DFT results

[DFT (PBEsol)] cubic PtAl3 (Pm-3n, No. 223): crystallographic density Dx = 7.609 g/cm^3, average nearest-neighbour interatomic distance = 2.542 Å, a = 4.939 Å, mean Al-site bond distance (CN = 14) = 2.870 Å
[r2SCAN meta-GGA] beta-NaN3, initialized in the R3m phase: crystallographic density Dx = 1.902 g/cm^3, average nearest-neighbour interatomic distance = 1.505 Å, a = 3.589 Å, unit-cell edge length c = 15.26 Å, shortest interatomic distance involving Na = 2.481 Å; vs measured: density = 1.846 g/cm³ (F5_1, trigonal), a = 3.646, c = 15.214 Å (F5_1, trigonal)